Computed values

With HSE06 on r2SCAN+rVV10 geometries, we obtain for a free-standing (011) film of 8 cation layers cut from polar orthorhombic (Pca21) Hf0.5Zr0.5O2 (polar axis c, Hf and Zr in alternate planes, with 1 × (O²⁻ added on the positive face and O²⁻ taken off on the negative face) per 37 Å² cell) (remark: not checked against measurements; includes the effect of the field from its faces' net charge; the bare film is only metastable; it may have no barrier to the lower form; only metastable) a (E − E_bare)/N for N charge pairs placed on the film's surfaces of 0.212 eV.
Calculations on the reaction Ni(CH2CHCH2)2* → Ni(CH2CHCH2)(CH2CHCH)* + H* on Ni/Si-terminated NiSi(111) precovered with 7.8 Ni per nm² (1.16 nm² cell) with harmonic transition-state theory on rev-vdW-DF2 (remark: this method missed its lab check on clean surfaces' barriers; the barrier may be far too high, as the path may not begin at the reactant's lowest pose; a lower path, on which other bonds change too, may exist; may be too fast, as any rise to the separated fragments isn't counted) yield a log10 of the fraction of gas-phase collisions with the surface that lead to reaction at 300 °C of 0.0.